First-principles data

AlInPAs(11$\bar{2}$0) in R3m (6.2 Å film) was studied in revPBE (remark: doubtful: it includes the strain energy of another functional's geometry), where its surface energy σ equals 0.5 J m-2. Within SevenNet-l3i5 (machine-learned potential), ZnAu(10$\bar{1}$0) in P6$_3$/mmc (6.8 Å film) is found to have a surface energy σ of 0.5 J m-2. The (11-20) surface of MgCdSTe in R3m (6.5 Å film) was studied in LDA, where its surface energy σ equals 0.5 J m-2. Ti$_2$HfC$_3$(10$\bar{1}$0) in P$\bar{3}$m1 (8.2 Å film) was studied in PBE, where its surface energy σ equals 4.0 J m-2. AlIn$_2$NSb$_2$(100) in I$\bar{4}$m2 (8.2 Å film) was studied in LDA (remark: doubtful: it includes the strain energy of another functional's geometry), where its surface energy σ equals 0.5 J m-2. Within rigid-ion Morse (force field), TiSiO$_4$(010) in Cmmm (12.7 Å film) is found to have a surface energy σ of 1.7 J m-2. Within PBE, the (10-10) surface of InAlS3 in R-3 (7.3 Å film) is found to have a surface energy σ of 0.2 J m-2. Within PET-OMat-S+D3(BJ) (machine-learned potential), the (100) surface of Cd2MgSe3 in I-4m2 (8.6 Å film) is found to have a surface energy σ of 0.5 J m-2. MnP-type CrP(100) (10.6 Å film) was studied in r2SCAN (remark: doubtful: it includes the strain energy of another functional's geometry), where its surface energy σ equals 2.7 J m-2. Within PBE, face-centered cubic Rh(110) (8.0 Å film) (remark: doubtful: it includes the strain energy of another functional's geometry) is found to have a surface energy σ of 2.4 J m-2. Experiment gives Au (fcc, Fm-3m) a mean surface energy of 1.4 J/m². Within EAM (force field), fcc Au(001) (12.4 Å film) is found to have a surface energy σ of 0.6 J m-2. Within PET-OMat-S (machine-learned potential), the (110) surface of SiSe2 in I-42d (12.1 Å film) is found to have a surface energy σ of 0.4 J m-2. AlBAs$_2$(11$\bar{2}$0) in R3m (5.6 Å film) was studied in PBE, where its surface energy σ equals 0.7 J m-2. Within LDA, wurtzite GaN(10$\bar{1}$0) in P6$_3$mc (13.8 Å film) (remark: doubtful: it includes the strain energy of another functional's geometry) is found to have a surface energy σ of 1.9 J m-2. VTiO$_4$(010) in Cmmm (9.8 Å film) was studied in PET-OMat-S (machine-learned potential), where its surface energy σ equals 0.6 J m-2. CSi$_2$N$_4$(010) in P2$_1$/m (5.5 Å film) was studied in PBE (remark: doubtful: it includes the strain energy of another functional's geometry), where its surface energy σ equals 0.8 J m-2. Measurements on Ti (P63/mmc) find a mean surface energy of 1.7 J/m². Within PW91, face-centered cubic Ti(110) (10.0 Å film) (remark: doubtful: it includes the strain energy of another functional's geometry) is found to have a surface energy σ of 1.8 J m-2. B2 FeCo(110) in Pm$\bar{3}$m (10.0 Å film) was studied in PBE, where its surface energy σ equals 2.3 J m-2. The (11-20) surface of CdSe in P63/mmc (6.1 Å film) was studied in PBEsol, where its surface energy σ equals 0.4 J m-2. Within PBEsol, the (11-20) surface of ThCd2 in P6/mmm (15.1 Å film) is found to have a surface energy σ of 1.1 J m-2. Within r2SCAN+SOC, the (100) surface of Ta2CN in Imm2 (7.4 Å film) (remark: doubtful: it includes the strain energy of another functional's geometry) is found to have a surface energy σ of 3.0 J m-2. TiZrN$_2$(100) in Pmmn (4.6 Å film) was studied in PBE, where its surface energy σ equals 2.3 J m-2. CdGeO$_3$(11$\bar{2}$0) in R$\bar{3}$c (7.9 Å film) was studied in PET-OMAD-S (machine-learned potential), where its surface energy σ equals 0.9 J m-2. The (100) surface of MgZn4S5 in Imm2 (3.8 Å film) was studied in r2SCAN+D4 (remark: doubtful: it includes the strain energy of another functional's geometry), where its surface energy σ equals 0.6 J m-2. Within PBEsol, MoTi$_3$N$_2$(010) in Imm2 (4.2 Å film) is found to have a surface energy σ of 2.1 J m-2. The (11-20) surface plane of In$_2$GaAlP$_4$ in P3m1 (8.1 Å slab) was studied in r2SCAN+SOC (remark: doubtful: it includes the strain energy of another functional's geometry), where its surface energy σ equals 0.7 J m-2. Within optB88-vdW, NbTa(010) in Cmme (9.4 Å film) (remark: doubtful: it includes the strain energy of another functional's geometry) is found to have a surface energy σ of 2.3 J m-2. Mn$_2$STe(11$\bar{2}$0) in R3m (6.3 Å film) was studied in PBEsol (remark: doubtful: it includes the strain energy of another functional's geometry), where its surface energy σ equals 0.5 J m-2. Cu$_2$O(111) in Pn$\bar{3}$m (5.0 Å film) was studied in vdW-DF-C09 (remark: doubtful: it includes the strain energy of another functional's geometry), where its surface energy σ equals 1.3 J m-2. CrTiO$_4$(100) in Cmmm (12.7 Å film) was studied in PET-OMat-S (machine-learned potential), where its surface energy σ equals 0.5 J m-2. Within PBEsol, CsCl-type AlNi(110) (8.2 Å film) (remark: doubtful: it includes the strain energy of another functional's geometry) is found to have a surface energy σ of 1.8 J m-2. In the lab, BaF2 (Fm-3m) shows a surface energy of 0.28 J/m² (single crystal, solid-vapour). Within PBE, PbCl2-type BaF$_2$(001) (16.0 Å film) is found to have a surface energy σ of 0.4 J m-2.